Calculated properties

Calculations on Ta2CuAl (Pmmm) with DFT (PBE) (remark: without LO-TO splitting) yield a highest zone-center phonon of 341 cm-1.
Calculations on Al₃CoTaTi (Amm2, no. 38) with MACE-MPA-0 (machine-learned potential) (remark: without LO-TO splitting) yield a highest zone-center phonon of 347 cm-1.
Calculations on NbTaHfC₃ (I4mm, no. 107) with MACE-MPA-0 (machine-learned potential) (remark: without LO-TO splitting) yield a highest zone-center phonon of 632 cm-1.
Calculations on ordered InSe₀.₇₅S₀.₂₅ (Cm, no. 8) with MACE-MPA-0+D3(BJ) (machine-learned potential) (remark: without LO-TO splitting) yield a highest zone-center phonon of 269 cm-1.
Calculations on WTiCN (P3m1, no. 156) with DFT-LDA (remark: without LO-TO splitting) yield a highest zone-center phonon of 752 cm-1.
Calculations on LuTiN2 (P4/mmm) with DFT (PBEsol) (remark: without LO-TO splitting) yield a highest zone-center phonon of 612 cm-1.
With MACE-MPA-0 (machine-learned potential), we obtain for CoPdNi (I4mm) (remark: without LO-TO splitting) a highest zone-center phonon of 232 cm-1.
With DFT (PBE), we obtain for Al₄InP₃As₂ (R3m, no. 160) (remark: without LO-TO splitting) a highest zone-center phonon of 446 cm-1.
With MACE-MPA-0 (machine-learned potential), we obtain for ordered GaP₀.₈As₀.₂ (R3m, no. 160) (remark: without LO-TO splitting) a highest zone-center phonon of 360 cm-1.
With PBE+D3(BJ), we obtain for ordered W₀.₅Mo₀.₅Te₂ (Cm, no. 8) (remark: without LO-TO splitting) a highest zone-center phonon of 277 cm-1.
Calculations on ZnPtZr₄ (C2/m, no. 12) with MACE-MPA-0 (machine-learned potential) (remark: without LO-TO splitting) yield a highest zone-center phonon of 209 cm-1.
Calculations on RuMnO4 (Cmmm) with MACE-MPA-0 (machine-learned potential) (remark: without LO-TO splitting) yield a highest zone-center phonon of 538 cm-1.
Calculations on Na3Ag2Cl5 (Immm) with r2SCAN meta-GGA (remark: without LO-TO splitting) yield a highest zone-center phonon of 221 cm-1.
Calculations on AlSc₃Y₂N₆ (C2/m, no. 12) with PET-OMat-S (machine-learned potential) (remark: without LO-TO splitting) yield a highest zone-center phonon of 616 cm-1.
Calculations on BiSbSeTe₂ (P2/m, no. 10) with PBE+D3(BJ) (remark: without LO-TO splitting) yield a highest zone-center phonon of 168 cm-1.
With DFT (PBEsol), we obtain for Si3GeSn2 (Imm2) (remark: without LO-TO splitting) a highest zone-center phonon of 428 cm-1.
Calculations on ordered Sn₀.₅Si₀.₅C (R3m, no. 160) with DFT (PBE) (remark: without LO-TO splitting) yield a highest zone-center phonon of 790 cm-1.
Calculations on Hg₂CdMg₂S₅ (I4̄m2, no. 119) with DFT-LDA (remark: without LO-TO splitting) yield a highest zone-center phonon of 360 cm-1.
With DFT (PBEsol), we obtain for InSc₅N₆ (C2/m, no. 12) (remark: without LO-TO splitting) a highest zone-center phonon of 582 cm-1.
Calculations on CoNiAl2 (Cmcm) with MACE-MPA-0 (machine-learned potential) (remark: without LO-TO splitting) yield a highest zone-center phonon of 348 cm-1.
With PET-OMAD-S+D3(BJ) (machine-learned potential), we obtain for BiSbSe3 (R3m) (remark: without LO-TO splitting) a highest zone-center phonon of 200 cm-1.
Calculations on TiSiC2 (P3m1) with DFT (PBEsol) (remark: without LO-TO splitting) yield a highest zone-center phonon of 722 cm-1.
Calculations on GaIn₃As₂Sb₂ (Cm, no. 8) with DFT (PBEsol) (remark: without LO-TO splitting) yield a highest zone-center phonon of 243 cm-1.
With r2SCAN+D3(BJ), we obtain for SrCaSbI (P4/mmm) (remark: without LO-TO splitting) a highest zone-center phonon of 172 cm-1.